{"formula": "Na–Nb pair (neutral atoms, isolated)", "case": "most stable electronic state found within the spin-unrestricted approach", "xc": "scalar-relativistic ωB97M-V", "remark": "unlike r2SCAN's", "number of unpaired electrons (n_α − n_β) at r = 0.2 Å": 0.00, "number of unpaired electrons (n_α − n_β) at r = 1.1 Å": 0.00, "number of unpaired electrons (n_α − n_β) at r = 2 Å": 4, "number of unpaired electrons (n_α − n_β) at r = 2.2 Å": 4, "number of unpaired electrons (n_α − n_β) at r = 2.4 Å": 4}
{"formula": "Nb_Ga at the 180° (10-10) domain wall in wurtzite GaN", "case": "IDB* zigzag wall, q = +2, 99 Å² of wall per defect", "xc": "HSE06 on r2SCAN+rVV10 geometries", "remark": "not checked against measurements; uncorrected for its images' field, which can attract the wall", "binding energy of the defect to the domain wall, positive for attraction [eV]": 0.202, "absolute energy difference between the two domains [eV]": 0.000}
{"formula": "atomic F adsorbed on InP(100)-(2×2), ending in P dimers with one H each", "case": "surface coverage 0.72 /nm²", "xc": "r2SCAN+rVV10", "remark": "a bond of the surface opens", "net atoms-in-molecules (Bader) charge on the adsorbate [e]": -0.80, "vacuum energy level shift on adsorption [eV]": 0.18, "absolute Hirshfeld spin moment of the adsorbate [Bohr magnetons]": 0.03}
{"formula": "4H-SiC(0001), with one H on each top Si atom, after adsorbing 2.0 O per nm²", "case": "removal of one surface atom as Si(g), A = 0.98 nm² per surface cell", "xc": "r2SCAN+rVV10", "remark": "not checked against measurements; a rebuilt layer, which a real surface needn't reach; an upper bound; on the hexagonally stacked one of this polytype's two terraces", "lowest-energy removal cost among the sites examined, any ligands taken off the surface [eV]": 11.68}
{"formula": "IrI2/IrAl(110) with mixed Al/Ir termination", "xc": "rev-vdW-DF2", "minimum adsorbate–surface Ir–Al distance [angstrom]": 2.38, "shortest iridium-iridium bond from adsorbate to surface [angstrom]": 2.82, "minimum adsorbate–surface I–Ir distance [angstrom]": 2.75, "Ir–I bond distance in the adsorbate [angstrom]": 2.59}
{"formula": "HfZrO4", "sg": "P-1", "case": "interstitial Mg, an ordered alloy", "xc": "r2SCAN", "nearest-neighbour distance d_NN of Mg (neighbour: O), charge +1 [angstrom]": 1.92}
{"formula": "c-diindium trioxide", "case": "Cu interstitial, charge state +1", "xc": "HSE06", "on-site spring constant k_min of copper in the most compliant direction [eV/Å²]": 4.4, "intermediate principal on-site spring constant k_mid of copper [eV/Å²]": 4.4, "on-site force constant of Cu along the stiffest direction [eV/Å²]": 6.1}
{"formula": "dissociative electron capture by gaseous ZnHF to give ZnF⁻ and atomic hydrogen", "xc": "B2GP-PLYP-D3(BJ)//ωB97X-D3(BJ)", "remark": "not checked against measurements", "thermochemical reaction threshold ΔE(0 K) [eV]": 1.45}
{"formula": "tetragonal (P42/nmc) HfO2 with Sr on 9.38% of the cation sites and compensating vacancies on 4.69% of the O sites", "case": "stress-free, one quasi-random Hf29Sr3O61 cell", "xc": "r2SCAN+rVV10", "remark": "not checked against measurements; the tetragonal cell is distorted, and is tetragonal only on average", "K_VRH [GPa]": 210, "arithmetic mean of the Voigt and Reuss shear moduli [GPa]": 81}
{"formula": "amorphous InGaZnO4 (a-InGaZnO4)", "case": "Ga atom (bonded to 4 O; 3.30 Å from the defect) at an O vacancy (charge 0; the missing O was bonded to 3 In and 1 Ga; nearest metals In at 1.8 Å, In at 2.0 Å, In at 2.2 Å, Ga at 2.4 Å and Ga at 3.3 Å)", "xc": "r2SCAN", "remark": "such values missed their lab check; a learned potential made the glass", "C_Q(⁷¹Ga) [MHz]": 20.2, "asymmetry η_Q of the quadrupole coupling tensor": 0.42}
{"formula": "near-interface V_Ge in a SiO2/Si0.75Ge0.25(001) stack (Si0.75Ge0.25 strained to the Si lattice)", "case": "at a depth of 0.5 Å in the Si0.75Ge0.25 from interface 1, with 1 Ge + 3 Si as nearest neighbors", "xc": "TASK", "remark": "one site in one model; includes a wider rearrangement of the stack; a lower state of another sort isn't counted; the same calculation in HSE06 missed its lab check", "effective correlation energy U_eff at charge state -1 [eV]": -0.13}
{"formula": "α-cristobalite SiO2(101) with 4.9 single silanols per nm²", "case": "O atom (in C2H6InO3; bonded to C, O and In) of the adsorbed product of the step O-InMe2* + O3 → O-InMe(OOOMe)* (earlier: InMe3 binds at O-H and loses Me as CH4), coverage 0.61 per nm²", "xc": "HSE06 ΔSCF on r2SCAN+rVV10 geometries", "remark": "its lab check passed, but had no case like this; the product may have lower forms", "O 1s XPS binding energy referred to the vacuum level of the surface before adsorption and calibrated to a single measured peak [eV]": 539.59, "O 1s core-level shift with respect to the substrate line [eV]": 1.64}